Calculated properties

Crystal, Space group, Case, Functional, Remark, Result
monoclinic hafnium(IV) oxide, -, "nearest-neighbor V_O–V_O pair, charge -1, spin 1/2, on the O site with 4 Hf at a mean 2.20 Å and the O site with 4 Hf at a mean 2.20 Å, about Ci symmetry, nucleus: O with 3 Hf at 2.05 to 2.10 Å, 2.05 Å from the atom with the most spin, mean of 2 alike", DD-PBE0 on HSE06 geometries, -, isotropic ¹⁷O hyperfine coupling a 2.06 MHz; axial ¹⁷O hyperfine coupling b (A∥ = a + 2b) -1.56 MHz; quadrupole coupling eQVzz/h of ¹⁷O -0.75 MHz; net spin on the atom (in its Voronoi cell) 0.017 electrons
wurtzite ZnO, P63mc, "vanadium (V, which isn't a vacancy) on Zn's site, charge +2, spin 1/2, about Cs symmetry, nucleus: O with 4 Zn at 1.95 to 1.99 Å, 3.79 Å from the atom with the most spin, mean of 2 alike", r2SCAN on HSE06 geometries, in a test radical the isotropic part was over 25% off the all-electron value, isotropic ¹⁷O hyperfine coupling a -1.32 MHz; axial ¹⁷O hyperfine coupling b (A∥ = a + 2b) -0.26 MHz